Formula & System & Method & Remark & Thermochemical threshold energy at 0 K [eV] \\
\hline
the gas-phase dissociative electron attachment e⁻ + SO(OH)2 → S(OH)2 + O⁻ & parent molecule: sulfurous acid & B2GP-PLYP-D3(BJ)//ωB97X-D3(BJ) & not checked against measurements & 3.49 \\
gas-phase ion-pair formation e⁻ + GeF(dmamp) → GeF⁻ + dmamp⁺ (rearranged) + e⁻ & dmamp: 1-dimethylamino-2-methyl-2-propoxo & ωB97M-V//ωB97X-D3(BJ) & not checked against measurements & 8.47 \\
electron-induced ion-pair dissociation of gaseous Mo(C6H6)(CO)3 into CO⁺ and Mo(C6H6)(CO)2⁻ & - & B2GP-PLYP-D3(BJ)//ωB97X-D3(BJ) & not checked against measurements & 15.04 \\
gas-phase dissociative electron attachment e⁻ + BMe2(PH3) → BMe(PH3)⁻ + CH3 & - & PBE0-D3(BJ)//ωB97X-D3(BJ) & not checked against measurements & 3.65 \\
the gas-phase ion-pair formation e⁻ + InH3(AsH3) → InH3⁻ + AsH3⁺ + e⁻ & - & ωB97M-V//ωB97X-D3(BJ) & not checked against measurements & 9.49 \\
VS⁺ formation from gas-phase VS2 (e⁻ + VS2 → VS⁺ + S + 2e⁻) & - & B2GP-PLYP-D3(BJ)//ωB97X-D3(BJ) & not checked against measurements; spin-contaminated & 11.76 \\
gas-phase dissociative ionization e⁻ + ZnH(vinyl) → ZnH⁺ + C2H3 + 2 e⁻ & - & ωB97M-V//ωB97X-D3(BJ) & not checked against measurements & 11.28 \\
reaction V(NH2)3(g) + e⁻ → V(NH2)2⁻(g) + NH2(g) & - & CCSD(T)//ωB97X-D3(BJ) & not checked against measurements; a ground state's spin is unsure & 3.27 \\
ReO2F⁻ formation by electron attachment to gas-phase ReO2F2 with loss of a neutral fluorine atom & - & B2GP-PLYP-D3(BJ)//ωB97X-D3(BJ) & not checked against measurements & 2.12 \\
gas-phase dissociative electron attachment e⁻ + RuCpCl(CO) → RuCp(CO)⁻ + Cl & - & ωB97M-V//ωB97X-D3(BJ) & not checked against measurements & 2.95 \\
reaction Sn(OH)3(g) + e⁻ → Sn(OH)2⁻(g) + OH(g) & - & ωB97M-V//ωB97X-D3(BJ) & not checked against measurements & 1.25 \\
gas-phase dissociative ionization e⁻ + ZnMe2(PH3) → ZnMe2 + PH3⁺ + 2 e⁻ & - & CCSD(T)//ωB97X-D3(BJ) & not checked against measurements & 9.88 \\